{"formula": "Sc5Pd9ZnSn4", "sg": "I-4", "case": "(120) slab", "xc": "DFT (r2SCAN)", "work function [eV]": 4.00}
{"formula": "K2Br", "sg": "P63/mmc", "case": "(10-13) surface", "xc": "DFT (r2SCAN)", "work function [eV]": 2.17}
{"formula": "Ca2Cu2Ga", "sg": "Immm", "case": "(100) slab", "xc": "DFT-PBEsol", "work function [eV]": 2.23}
{"formula": "Nb3Mo2Ge3C", "sg": "P6_3/mcm", "case": "(11-22) slab", "xc": "DFT (r2SCAN)", "work function [eV]": 4.32}
{"formula": "Cs4AsF3", "sg": "Cmcm", "case": "(101) surface", "xc": "r²SCAN+rVV10", "work function [eV]": 1.12}
{"formula": "Cu3Sn", "sg": "P6_3/mmc", "case": "(0001) slab", "xc": "DFT (r2SCAN)", "work function [eV]": 4.65}
{"formula": "CaGd3Tb4N8", "sg": "Cmmm", "case": "(401) slab", "xc": "DFT (r2SCAN)", "work function [eV]": 3.62}
{"formula": "CuAu2", "sg": "I4/mmm", "case": "(105) surface", "xc": "DFT (r2SCAN)", "work function [eV]": 4.99}